Crystal & Symmetry & System & Method & Result & observed \\
\hline
BN & F-43m & -3% uniaxial strain along [110] & PBEsol & longitudinal sound speed in the polycrystalline material 16.31 km/s; v$_t$ (polycrystal) 10.59 km/s; elastic Debye temperature θ$_D$ 1933 K & unstrained BN (cubic, zinc blende, F-43m): Debye temperature = 1730 K; unstrained BN (zinc blende, F-43m): longitudinal speed of sound = 16000 m/s (orientational average, inelastic X-ray scattering), transverse speed of sound = 11200 m/s, or 11.2 km/s (orientational average, inelastic X-ray scattering) \\
rock-salt CaS & Fm$\bar{3}$m, cubic & +2.4% biaxial strain in the (001) plane & PBE+D3(BJ) & theoretical band-gap energy 2.38 eV & unstrained CaS (NaCl type, Fm-3m): band gap = 4.43 eV (single crystal, 2 K, indirect, X conduction band to Γ valence band) \\